Simulation summary

Compound & System & Method & Remark & Result \\
\hline
H$_{2}$ adsorbate on a clean AlN(10-10) substrate & 1.08 intact molecules per nm² & r²SCAN+rVV10 & at best metastable, as a reacted form is lower in r2SCAN+rVV10 & shortest adsorbate–surface H–Al distance 2.06 Å; largest change in d(H–H) from the free to the adsorbed molecule 0.033 Å \\
atomic H adsorbed on Al-terminated θ-CuAl2(001) precovered with 2.7 (Cp) per nm² & in-plane cell area 1.83 nm² & rev-vdW-DF2 & - & shortest H-Al distance (adsorbate H, surface Al) 1.75 Å \\
H* on Al/Sc-terminated Al$_{3}$Sc(111) & - & rev-vdW-DF2 & - & shortest H-Al distance (adsorbate H, surface Al) 1.89 Å; shortest H-Sc distance (adsorbate H, surface Sc) 2.03 Å \\